HfVO4 (Cmmm) was studied in r²SCAN, where its bulk elastic modulus equals 242 GPa.